DFT results

Calculations on conduction-band electrons in orthorhombic ordered BaTe₀.₂Se₀.₈ (Immm) with r²SCAN with spin–orbit coupling yield a Seebeck coefficient at 900 K and a carrier concentration of 1e+18 cm⁻³ of -640 μV/K, a Seebeck coefficient at 900 K and a carrier concentration of 1e+19 cm⁻³ of -442 μV/K, a Seebeck coefficient at 900 K and a carrier concentration of 1e+20 cm⁻³ of -249 μV/K and a Seebeck coefficient at 900 K and a carrier concentration of 1e+21 cm⁻³ of -91 μV/K.

Calculations on holes in La2CrO6 (C2/c) with r²SCAN with spin–orbit coupling yield a Seebeck coefficient at 900 K and a carrier concentration of 1e+18 cm⁻³ of 855 μV/K, a Seebeck coefficient at 900 K and a carrier concentration of 1e+19 cm⁻³ of 657 μV/K, a Seebeck coefficient at 900 K and a carrier concentration of 1e+20 cm⁻³ of 458 μV/K and a Seebeck coefficient at 900 K and a carrier concentration of 1e+21 cm⁻³ of 259 μV/K.

Calculations on holes in Ge3SiO8 (P3221) with HSE06 with spin–orbit coupling (remark: The holes are so heavy that they may hop rather than move in bands, which the calculation assumes) yield a Seebeck coefficient at 900 K and a carrier concentration of 1e+18 cm⁻³ of 897 μV/K, a Seebeck coefficient at 900 K and a carrier concentration of 1e+19 cm⁻³ of 698 μV/K, a Seebeck coefficient at 900 K and a carrier concentration of 1e+20 cm⁻³ of 500 μV/K and a Seebeck coefficient at 900 K and a carrier concentration of 1e+21 cm⁻³ of 302 μV/K.

With r²SCAN with spin–orbit coupling, we obtain for conduction-band electrons in monoclinic AgZnAsS₃ (Cc) a Seebeck coefficient at 900 K and a carrier concentration of 1e+18 cm⁻³ of -746 μV/K, a Seebeck coefficient at 900 K and a carrier concentration of 1e+19 cm⁻³ of -548 μV/K, a Seebeck coefficient at 900 K and a carrier concentration of 1e+20 cm⁻³ of -352 μV/K and a Seebeck coefficient at 900 K and a carrier concentration of 1e+21 cm⁻³ of -168 μV/K.

Calculations on holes in dolomite-type BaTi(BO3)2 (R-3) with r²SCAN with spin–orbit coupling yield a Seebeck coefficient at 900 K and a carrier concentration of 1e+18 cm⁻³ of 771 μV/K, a Seebeck coefficient at 900 K and a carrier concentration of 1e+19 cm⁻³ of 572 μV/K, a Seebeck coefficient at 900 K and a carrier concentration of 1e+20 cm⁻³ of 375 μV/K and a Seebeck coefficient at 900 K and a carrier concentration of 1e+21 cm⁻³ of 183 μV/K.

Calculations on hole transport in tetragonal neodymium oxytelluride (I4/mmm) with DFT-HSE06 yield a Seebeck coefficient at 900 K and a carrier concentration of 1e+18 cm⁻³ of 747 μV/K, a Seebeck coefficient at 900 K and a carrier concentration of 1e+19 cm⁻³ of 549 μV/K, a Seebeck coefficient at 900 K and a carrier concentration of 1e+20 cm⁻³ of 351 μV/K and a Seebeck coefficient at 900 K and a carrier concentration of 1e+21 cm⁻³ of 161 μV/K.

Calculations on conduction-band electrons in 1T-hafnium(IV) selenide (P3̄m1) with r²SCAN with spin–orbit coupling (remark: The undoped crystal's own electrons and holes change the coefficient by 10 μV/K or more up to 10¹⁸ per cm³ at 600 K and up to 10¹⁹ at 900 K, and the second set's often at heavier doping and lower temperature too. Those values hang on the gap, and on giving electrons and holes the same relaxation time. r2SCAN usually makes a gap too narrow. HSE06 gives these bands a gap of 0.96 eV) yield a Seebeck coefficient at 900 K and a carrier concentration of 1e+18 cm⁻³ of -99 μV/K, a Seebeck coefficient at 900 K and a carrier concentration of 1e+19 cm⁻³ of -417 μV/K, a Seebeck coefficient at 900 K and a carrier concentration of 1e+20 cm⁻³ of -341 μV/K and a Seebeck coefficient at 900 K and a carrier concentration of 1e+21 cm⁻³ of -159 μV/K.

Calculations on conduction-band electrons in triclinic ZnInGaSe₃S (P1) with HSE06 with spin–orbit coupling yield a Seebeck coefficient at 900 K and a carrier concentration of 1e+18 cm⁻³ of -428 μV/K, a Seebeck coefficient at 900 K and a carrier concentration of 1e+19 cm⁻³ of -237 μV/K and a Seebeck coefficient at 900 K and a carrier concentration of 1e+20 cm⁻³ of -92 μV/K.

With HSE06 with spin–orbit coupling, we obtain for electrons in BN (F-43m) a Seebeck coefficient at 900 K and a carrier concentration of 1e+18 cm⁻³ of -616 μV/K, a Seebeck coefficient at 900 K and a carrier concentration of 1e+19 cm⁻³ of -418 μV/K, a Seebeck coefficient at 900 K and a carrier concentration of 1e+20 cm⁻³ of -226 μV/K and a Seebeck coefficient at 900 K and a carrier concentration of 1e+21 cm⁻³ of -76 μV/K.

Calculations on conduction-band electrons in orthorhombic sodium tellurate(VI) (Pbcn) with HSE06 with spin–orbit coupling yield a Seebeck coefficient at 900 K and a carrier concentration of 1e+18 cm⁻³ of -556 μV/K, a Seebeck coefficient at 900 K and a carrier concentration of 1e+19 cm⁻³ of -359 μV/K and a Seebeck coefficient at 900 K and a carrier concentration of 1e+20 cm⁻³ of -173 μV/K.

Calculations on hole transport in monoclinic ordered In₀.₅GaAl₀.₅O₃ (C2/c) with r²SCAN with spin–orbit coupling yield a Seebeck coefficient at 900 K and a carrier concentration of 1e+18 cm⁻³ of 790 μV/K, a Seebeck coefficient at 900 K and a carrier concentration of 1e+19 cm⁻³ of 592 μV/K, a Seebeck coefficient at 900 K and a carrier concentration of 1e+20 cm⁻³ of 393 μV/K and a Seebeck coefficient at 900 K and a carrier concentration of 1e+21 cm⁻³ of 194 μV/K.

With HSE06 with spin–orbit coupling, we obtain for conduction-band electrons in monoclinic La₂ZnPtO₆ (P2₁/c) a Seebeck coefficient at 900 K and a carrier concentration of 1e+18 cm⁻³ of -734 μV/K, a Seebeck coefficient at 900 K and a carrier concentration of 1e+19 cm⁻³ of -536 μV/K, a Seebeck coefficient at 900 K and a carrier concentration of 1e+20 cm⁻³ of -339 μV/K and a Seebeck coefficient at 900 K and a carrier concentration of 1e+21 cm⁻³ of -152 μV/K.